DFT results

C6 N12 O16 [P21/c], pressure: 3 GPa / LDA / calculated E_g^dir 2.539 eV
lanthanum platinum palladium boride La2Pt2Pd4B [I4/mmm], (001)-plane biaxial strain: +1% / r2SCAN / relative change in the (001) interplanar spacing -1.192 %
indium gold arsenide InAuAs2 [C2/m], (001)-plane biaxial strain: +1.6% / PBEsol / average volume per atom 21.9 Å³ per atom
CH7N7O4 [Pc], (001)-plane biaxial strain: +2.4% / LDA / calculated E_g^dir 2.283 eV